Simulation summary

SiHI3 adsorbate on NiSi2(111), Si-terminated by rev-vdW-DF2 → I-Si bond length within the adsorbate 2.46 Å, Si-H bond length within the adsorbate 1.49 Å